DFT results

r2SCAN+rVV10 run on HfSn2S4Se2 in P-3m1, no. 164 finished: cell parameter a = 3.704 angstrom, c-axis lattice parameter = 18.13 angstrom, mass per unit volume = 5.413 g/cm³, mean nearest-neighbor separation = 2.598 angstrom
r2SCAN+rVV10 run on r-BN, under an applied pressure of 1.5 GPa finished: cell parameter a = 2.499 angstrom, c-axis lattice parameter = 9.387 angstrom, mass per unit volume = 2.435 g/cm³, mean nearest-neighbor separation = 1.443 angstrom, shortest N–neighbor distance in the first coordination shell = 1.443 angstrom, largest N–ligand distance in the first coordination shell = 1.443 angstrom [experiment: BN (r-BN, R3m) at ambient pressure: a = 2.504, c = 10 Å (298 K, X-ray structural analysis); BN (rhombohedral, R3m) at ambient pressure: density 2.25 g/cm³]
DFT (r2SCAN) run on Al5P2As3 in I-4m2, no. 119 finished: cell parameter a = 3.960 angstrom, c-axis lattice parameter = 27.95 angstrom, mass per unit volume = 3.194 g/cm³, mean nearest-neighbor separation = 2.418 angstrom, shortest As–neighbor distance in the first coordination shell = 2.445 angstrom, largest As–ligand distance in the first coordination shell = 2.447 angstrom
hybrid DFT (HSE06) run on AgGaSeTe in Cc, no. 9, under an applied pressure of 3 GPa finished: cell parameter a = 8.634 angstrom, length of lattice vector b = 8.635 angstrom, c-axis lattice parameter = 7.031 angstrom, mass per unit volume = 6.030 g/cm³, mean nearest-neighbor separation = 2.502 angstrom, shortest Ga–neighbor distance in the first coordination shell = 2.406 angstrom